compound; space group; case; theory; result
monoclinic HfSSe; C2/m; freestanding sheet, 3 layers; r2SCAN+D3(BJ); "average nearest-neighbour interatomic distance 2.581 Å; separation of the outermost nuclei along the surface normal 15.37 Å; average spacing between adjacent layers 6.085 Å"
ScRu4Sn6; I-42m; (100) surface, 10.2 Å film; r2SCAN; "average nearest-neighbour interatomic distance 2.625 Å; distance between the top and bottom atomic planes of the slab 9.053 Å; minimum distance between any two atoms 2.393 Å"
SrCa4Mg; P4/mmm; (110) surface, 8.5 Å film; r2SCAN; "average nearest-neighbour interatomic distance 3.629 Å; distance between the top and bottom atomic planes of the slab 6.138 Å; minimum distance between any two atoms 3.351 Å"
CaMgYZn; -; (110) film, about 10 Å thick, with Li for the outermost Ca; PBEsol; "average nearest-neighbour interatomic distance 2.965 Å; separation of the outermost nuclei along the surface normal 7.380 Å; substituent–host NN distance in the slab 2.864 Å"